BEEF-vdW on rev-vdW-DF2 geometries predicts that an ordered monolayer of the phosphonic acid C12H27O3P (R-PO(OH)2 → RPO3H* + ½ H2, R = dodecyl) on clean Ta(110) (coverage 5.21 molecules nm⁻², 2 per surface cell) (remark: this kind of calculation missed its lab check; such changes were mostly too negative) has a change in work function on coating of -2.66 eV. PBE0-D3(BJ)//ωB97X-D3(BJ) gives the gas-phase reaction RuO4 + SiCl(OSiH3)3 → RuO3(OSi(OSiH3)3)Cl (second reactant: a molecular model of a chloride; surface modeled: silica) (remark: not checked against measurements; a species has a lower, rearranged form) a reaction enthalpy at 298 K of 82.1 kJ/mol. PBE0-D3(BJ)//ωB97X-D3(BJ) predicts that the gas-phase dissociation InPhCl2 → InCl2 + Ph (remark: not checked against measurements) has a bond dissociation energy at 0 K of 2.97 eV. r²SCAN+rVV10 gives the etch step (*O)(*Si)(*SiH)SiH + H(g) → (*O)(*SiH)SiH2 + *Si• (H• breaking the Si-Si back bond; O inserted in one of its back bonds) on (2×1)-reconstructed Si(100) surface with each dimer atom capped by a single H (1.18 nm² slab model) a length of the new Si-H bond in the product of 1.48 Å. harmonic transition-state theory on rev-vdW-DF2 predicts that the reaction RuO(cymene)* → Ru(cymene)* + O* on Ru(10-15) (cymene: p-cymene) (remark: this method missed its lab check on barriers; a bond is so stretched that an adsorbate may be little more than its pieces; the barrier may be far too high, as the path may not begin at the reactant's lowest pose) has a log10 of the forward rate constant in s⁻¹ (200 °C) of 7.6, a log10 of the forward rate constant in s⁻¹ (300 °C) of 8.6 and a log10 of the forward rate constant in s⁻¹ (400 °C) of 9.3. DFT-PBEsol predicts that the hcp Ru(0001) / 7.2 Cl atoms per nm² / CsCl-type RuAl(110) junction (layers bottom-up, 15:8 surface cells, max. strain 2%, close-packed directions parallel) (remark: the same calculation in r2SCAN missed its lab check; an idealized interface; the parted faces rebuild; a lower structure may exist) has a work of separation (at the weakest cut) of 2.05 J/m². r²SCAN+rVV10 gives wurtzite-structure GaN containing 8.33 at.% calcium and 8.33 at.% hafnium relative to total cations (zero stress, single Ga40Ca4Hf4N48 SQS, homogeneous polarization switching via the nonpolar h-BN-like phase) (remark: this method missed its lab check; real films switch at far lower fields) an intrinsic coercive field from the path's steepest slope (forward) of 31.6 MV/cm and an intrinsic coercive field from the path's steepest slope (backward) of 28.6 MV/cm. DFT-r2SCAN predicts that MoSi2 (space group I4/mmm, #139) (C11b crystal, one-dimensional strain along the normal to (001), laterally clamped) (remark: past the first instability in r2SCAN) has a true tensile stress (at 12% tensile strain) of 35.6 GPa, a true tensile stress (at 15% tensile strain) of 37.6 GPa, a true tensile stress (at 18% tensile strain) of 37.9 GPa and a true tensile stress (at 21% tensile strain) of 36.4 GPa.